Crystal & Symmetry & Theory & Remark & ΔH$_{mix}$ relative to Ga$_2$PN (P4/mmm) and Al$_2$PN (P4/mmm) [meV/atom] \\
\hline
Al3GaP2N2 & I4/mmm & LDA (VWN) & doubtful: it includes the strain energy of another functional's geometry & -13.05 \\
Ga$_3$AlP$_2$N$_2$ & I4/mmm & HSE06 & doubtful: the cell and its end members may not have kept one structure & 1.132 \\